{"compound": "Pd2AuAgSn4", "space_group": "#164", "system": "(10-10) facet, d_slab = 10.8 Å", "method": "SevenNet-l3i5 (machine-learned potential)", "surface energy [J m-2]": 0.52}
{"compound": "Au4Ag5", "space_group": "I4/mmm", "method": "WC", "density of electronic states g(E) within roughly 0.2 eV on either side of the Fermi level [states/eV per atom]": 0.268}
{"compound": "KNa2VSe4", "space_group": "#121", "system": "(100) facet, d_slab = 7.5 Å", "method": "HSE06", "EA [eV]": 3.94}
{"compound": "IrRh8", "space_group": "#139", "system": "Ir_Rh^0 (next to 2 Ir and 10 Rh), supercell size: 27 atoms, chemical potential limit: Ir-rich", "method": "HSE06", "remark": "doubtful: it includes the strain energy of another functional's geometry", "defect formation energy [eV]": -0.08}